DFT results

formula & space group & case & functional & E$_f$ [eV per atom] & expt. \\
\hline
TiMo3Mn2B4 & Amm2 & - & r2SCAN & -0.57 & - \\
Na$_2$GeN$_2$ & C2/c, monoclinic & - & r²SCAN+rVV10 & -0.30 & - \\
RhSCl & F$\bar{4}$3m, cubic & - & r²SCAN+rVV10 & -0.76 & - \\
Cs6NaSbPo & P-6 & - & r²SCAN+rVV10 & -0.60 & - \\
Cr$_3$OsB$_2$ & Cm, monoclinic & - & r2SCAN & -0.25 & - \\
Tb5Pt2Bi & I4/mcm & - & PBE & -0.92 & - \\
BaNi$_2$(PO$_4$)$_2$ & R$\bar{3}$, rhombohedral & - & PBE & -1.99 & - \\
Sc3RuIn2 & P-3m1 & no spin & r2SCAN & -0.54 & - \\
pyrite-type OsS$_2$ & Pa$\bar{3}$, cubic & - & r2SCAN & -0.50 & formation enthalpy -34.9 kcal/mol, or -0.504 eV/atom (298 K) \\
Dy2AlGe2 & P4/mbm & - & PBE & -0.73 & - \\
Mn1 O4 W1 & I4_1md & - & PBE+U & -2.15 & Mn1 O4 W1 (P2/c): formation enthalpy -1306 kJ/mol, or -2.2557 eV/atom (298 K) \\
CuVBr4 & Cmcm & - & r²SCAN+rVV10 & -0.86 & - \\
CrVS$_4$ & C2/m, monoclinic & - & r2SCAN & -0.86 & - \\
BeV2O6 & I4122 & no spin & r²SCAN+U & -2.30 & - \\
Si$_4$As$_2$O$_{11}$ & P3m1, trigonal & - & r²SCAN+rVV10 & -2.47 & - \\
K$_2$Ca$_3$Cu$_2$O$_4$(CO$_3$)$_2$ & Cmce, orthorhombic & - & r2SCAN & -2.09 & - \\
TaON & Pca2$_1$, orthorhombic & - & r2SCAN & -2.12 & - \\
NiBO$_3$ & Cmcm, orthorhombic & - & r²SCAN+U & -1.71 & - \\
Sr$_2$NbMoO$_6$ & I4/m, tetragonal & - & r²SCAN+rVV10 & -2.98 & - \\
Lu$_3$H$_2$O$_3$F & P3m1, trigonal & - & r²SCAN+rVV10 & -3.05 & - \\
CaLuPd6Ge & P21/m & - & PBEsol & -0.78 & - \\
Be$_3$Fe$_2$Zr$_3$O$_{12}$ & Ia$\bar{3}$d, cubic & - & r²SCAN+U & -2.99 & - \\
IBrCl2 & C2/m & - & r²SCAN+D4 & -0.17 & - \\
Cs$_2$Hg(SeO$_3$)$_2$ & R$\bar{3}$m, rhombohedral & - & r2SCAN & -1.20 & - \\